Calculated properties

## amorphous Al₂O₃ with 7.2 OH/nm², trimethylaluminium adsorbed on a full inhibitor layer of bis(dimethylamino)dimethylsilane (bound by SiMe2(NMe2)2 + H* → SiC4H12N* + C2H7N; 1.8 per nm²), cell footprint 1.11 nm², gas pressure set to 10 Pa
transition-state theory on rev-vdW-DF2//r²SCAN+rVV10 results
remark: not checked against measurements; one patch of a glass that a learned potential made; the slab has a lower form; with estimated vibrations
log10 θ_eq of the intact molecule at 250 °C, neglecting reactions: -1.5

## clean C54-TiSi₂(001), MoF6 adsorbed, cell footprint 1.57 nm², gas pressure set to 10 Pa
transition-state theory on rev-vdW-DF2//r²SCAN+rVV10 results
remark: not checked against measurements; a lower, reacted state exists; includes a rearrangement of the surface; the adsorbed molecule has a nearly broken bond; the slab has a lower form
log10 θ_eq of the intact molecule at 250 °C, neglecting reactions: 0.0

## clean Ru(0001) surface, HfCl4 adsorbed on a full inhibitor layer of pentanenitrile (bound by BuCN → C5H8N* + ½ H2; 2.5 per nm²), cell footprint 1.57 nm², gas pressure set to 10 Pa
transition-state theory on r²SCAN+rVV10 results
remark: not checked against measurements; the inhibitors move aside, over an unknown barrier; with estimated vibrations
log10 θ_eq of the intact molecule at 250 °C, neglecting reactions: 0.0

## SiOCH, modeled as methylated amorphous SiO₂ with 2.8 Si-CH₃ and 1.4 OH per nm², C6H6 adsorbed, cell footprint 1.45 nm², gas pressure set to 10 Pa
transition-state theory on r²SCAN+rVV10 results
remark: not checked against measurements; one patch of a glass that a learned potential made; the slab may have a lower form
log10 θ_eq of the intact molecule at 250 °C, neglecting reactions: -6.2

## clean Pt(111) surface, MoO2Br2 adsorbed, cell footprint 1.07 nm², gas pressure set to 10 Pa
transition-state theory on rev-vdW-DF2//r²SCAN+rVV10 results
remark: this method missed its lab check on desorption; its electronic state is in doubt; the adsorbed molecule has a nearly broken bond
log10 θ_eq of the intact molecule at 250 °C, neglecting reactions: -0.1

## clean Cu(111) surface, N,N-dimethylaniline adsorbed, cell footprint 0.88 nm², gas pressure set to 10 Pa
transition-state theory on r²SCAN+rVV10 results
log10 θ_eq of the intact molecule at 250 °C, neglecting reactions: -1.1

## β-Si₃N₄(0001) with 6.0 × 10¹⁴ cm⁻² OH and 6.0 × 10¹⁴ cm⁻² NH, tricarbonyl(1,3-cyclohexadiene)ruthenium adsorbed, cell footprint 1.50 nm², gas pressure set to 10 Pa
transition-state theory on rev-vdW-DF2//r²SCAN+rVV10 results
remark: not checked against measurements; the slab has a lower form
log10 θ_eq of the intact molecule at 250 °C, neglecting reactions: -9.8

## bare Mo(110), bis(tert-butylimido)bis(dimethylamido)molybdenum adsorbed on a full inhibitor layer of butanal (bound by butanal → C4H7O* + ½ H2; 5.9 per nm²), 1.54 nm² cell, gas at 10 Pa
transition-state theory on r²SCAN+rVV10 results
remark: not checked against measurements; with estimated vibrations
log10 θ_eq of the intact molecule at 250 °C, neglecting reactions: -10.0

## bare (100) face of TiN, WF6 adsorbed on a full inhibitor layer of acetic acid (bound by AcOH → C2H3O2* + ½ H2; 5.6 per nm²), cell footprint 1.78 nm², gas pressure set to 10 Pa
transition-state theory on rev-vdW-DF2//r²SCAN+rVV10 results
remark: not checked against measurements; its electronic state is in doubt; the adsorbed precursor is ionized, so this holds only at about one per cell; with estimated vibrations
log10 θ_eq of the intact molecule at 400 °C, neglecting reactions: -6.4

## Cu native-oxide surrogate, Cu₂O(100) with 5.6 bridging OH per square nanometer, H2O adsorbed on a full inhibitor layer of acetic acid (bound by AcOH + OH* → C2H3O2* + H2O; 5.6 per nm²), cell footprint 1.43 nm², gas pressure set to 10 Pa
transition-state theory on rev-vdW-DF2//r²SCAN+rVV10 results
remark: r2SCAN+rVV10 missed its lab check on layers' densities and losses; the reference surface relaxed to a lower form
log10 θ_eq of the intact molecule at 250 °C, neglecting reactions: -9.7

## amorphous HfO₂ with 6.7 OH/nm², dichlorobis(cyclopentadienyl)hafnium adsorbed on a full inhibitor layer of butanethiol (bound by BuSH + OH* → C4H9S* + H2O; 3.3 per nm²), cell footprint 1.19 nm², gas pressure set to 10 Pa
transition-state theory on ωB97M-V//r²SCAN+rVV10 results
remark: not checked against measurements; one patch of a glass that a learned potential made; with estimated vibrations
log10 θ_eq of the intact molecule at 250 °C, neglecting reactions: -5.3

## bare NiSi(010), in the setting Pnma, whose b is the shortest axis, MoCl5 adsorbed, 1.13 nm² cell, gas at 10 Pa
transition-state theory on optB88-vdW//r²SCAN+rVV10 results
remark: not checked against measurements; the slab has a lower form
log10 θ_eq of the intact molecule at 250 °C, neglecting reactions: 0.0

## Si(100)-(2×1), with one H on each dimer atom, MoO2Cl2 adsorbed on a full inhibitor layer of butylphosphonic acid (bound by BuPO3H2 + H* → PC4H10O3* + H2; 5.1 per nm²), 1.18 nm² cell, gas at 10 Pa
transition-state theory on rev-vdW-DF2//r²SCAN+rVV10 results
remark: not checked against measurements; with estimated vibrations
log10 θ_eq of the intact molecule at 400 °C, neglecting reactions: -10.5

## H/Si₀.₅Ge₀.₅(100)-(2×1) (two H per dimer, one on each atom), SiH2Cl2 adsorbed, cell footprint 1.22 nm², gas pressure set to 10 Pa
transition-state theory on rev-vdW-DF2//r²SCAN+rVV10 results
remark: not checked against measurements; one random arrangement of the alloy
log10 θ_eq of the intact molecule at 250 °C, neglecting reactions: -9.5

## hydroxylated m-ZrO₂(1̄11) with 4.5 × 10¹⁴ bridging OH/cm², bis(ethylcyclopentadienyl)ruthenium adsorbed on a full inhibitor layer of butylphosphonic acid (bound by BuPO3H2 + OH* → PC4H10O3* + H2O; 4.5 per nm²), less one molecule per cell,, cell footprint 1.33 nm², gas pressure set to 10 Pa
transition-state theory on optB88-vdW//r²SCAN+rVV10 results
remark: not checked against measurements; the reference layer relaxed to a lower form; with estimated vibrations
log10 θ_eq of the intact molecule at 250 °C, neglecting reactions: -2.8

## amorphous WO₃ slab with a surface OH density of 4.1 per nm², modeling the native oxide on tungsten, dicarbonyl(cyclopentadienyl)(ethyl)ruthenium adsorbed, cell footprint 1.46 nm², gas pressure set to 10 Pa
transition-state theory on r²SCAN+rVV10 results
remark: not checked against measurements; one patch of a glass that a learned potential made
log10 θ_eq of the intact molecule at 250 °C, neglecting reactions: -7.2